DFT results

| compound | symmetry | system | functional | result |
|---|---|---|---|---|
| AuCu₂SiS₄ | I-42m, No. 121 | (100) slab, 10.7 Å thick film | r2SCAN | nearest-neighbor distance averaged over all atoms 2.180 Å; slab thickness d between the centres of the outermost atoms 10.85 Å; smallest interatomic separation 2.074 Å |
| Nb₅Mo₃ | P4/mmm, No. 123 | (110) slab, 9.1 Å thick film | r2SCAN | nearest-neighbor distance averaged over all atoms 2.690 Å; slab thickness d between the centres of the outermost atoms 6.728 Å; smallest interatomic separation 2.679 Å |
| LaYPd₂In₄ | Amm2, No. 38 | (010) slab, 6.8 Å thick film | r2SCAN | nearest-neighbor distance averaged over all atoms 2.808 Å; slab thickness d between the centres of the outermost atoms 4.833 Å; smallest interatomic separation 2.715 Å |
| MgAuSb | F-43m, No. 216 | (110) slab, 6.8 Å thick film | r2SCAN | nearest-neighbor distance averaged over all atoms 2.720 Å; slab thickness d between the centres of the outermost atoms 5.062 Å; smallest interatomic separation 2.614 Å |
| HfGe₂ (hafnium digermanide) | - | (100) thin film, ≈8 Å thick, Ge → Pb substitution at the outermost Ge sites | PBEsol | nearest-neighbor distance averaged over all atoms 2.733 Å; vertical distance between the top and bottom atoms 7.201 Å; substituent–host nearest-neighbor distance in the film 3.181 Å |
| WNi₂ | - | (110) thin film, ~11 Å thick ({111} of the parent cubic lattice), outermost Ni replaced by Pd | PBEsol | nearest-neighbor distance averaged over all atoms 2.531 Å; vertical distance between the top and bottom atoms 8.839 Å; substituent–host nearest-neighbor distance in the film 2.545 Å |
| KSrSb | P6₃/mmc, No. 194 | (10-10) slab, 15.0 Å thick film | r2SCAN | nearest-neighbor distance averaged over all atoms 3.327 Å; slab thickness d between the centres of the outermost atoms 13.46 Å; smallest interatomic separation 3.238 Å |
| MnPdP | P4/nmm, No. 129 | (100) slab, 9.1 Å thick film | r2SCAN | nearest-neighbor distance averaged over all atoms 2.344 Å; slab thickness d between the centres of the outermost atoms 7.998 Å; smallest interatomic separation 2.318 Å |
| In₂Al₃P₅ | C2, No. 5 | (100) slab, 17.8 Å thick film | PBEsol | nearest-neighbor distance averaged over all atoms 2.398 Å; slab thickness d between the centres of the outermost atoms 16.78 Å; smallest interatomic separation 2.285 Å |
| Cs₂TcF₆ | P-3m1, No. 164 | (11-20) slab, 12.4 Å thick film | r2SCAN | nearest-neighbor distance averaged over all atoms 2.179 Å; slab thickness d between the centres of the outermost atoms 11.75 Å; smallest interatomic separation 1.885 Å |
| rock-salt thulium monosulfide | - | (001) slab, 5.5 Å thick film | PBEsol | nearest-neighbor distance averaged over all atoms 2.714 Å; slab thickness d between the centres of the outermost atoms 2.924 Å; smallest interatomic separation 2.714 Å |
| TiNb₂Ge₆ | C222, No. 21 | (001) slab, 6.8 Å thick film | r2SCAN | nearest-neighbor distance averaged over all atoms 2.661 Å; slab thickness d between the centres of the outermost atoms 4.711 Å; smallest interatomic separation 2.586 Å |
| HgZnSSe | P222₁, No. 17 | (110) slab, 8.1 Å thick film | HSE06 | nearest-neighbor distance averaged over all atoms 2.386 Å; slab thickness d between the centres of the outermost atoms 6.869 Å; smallest interatomic separation 2.271 Å |
| Zr₂Zn₃ | Cmcm, No. 63 | (001) slab, 4.2 Å thick film | r2SCAN | nearest-neighbor distance averaged over all atoms 2.736 Å; slab thickness d between the centres of the outermost atoms 3.102 Å; smallest interatomic separation 2.703 Å |
| Hf₄RhCu | P4/mmm, No. 123 | (110) slab, 9.0 Å thick film | r2SCAN | nearest-neighbor distance averaged over all atoms 2.687 Å; slab thickness d between the centres of the outermost atoms 6.735 Å; smallest interatomic separation 2.654 Å |
| Y₄ScCu₅ | P4/mmm, No. 123 | (110) slab, 9.6 Å thick film | r2SCAN | nearest-neighbor distance averaged over all atoms 2.758 Å; slab thickness d between the centres of the outermost atoms 7.550 Å; smallest interatomic separation 2.593 Å |